Computed values

Task: estimate the PBE result for trigonal Li2PbMgP2O8 [P-3, No. 147] (+0.8% [11-20] uniaxial strain) (remark: doubtful).
Answer: electron band mass 0.72 m0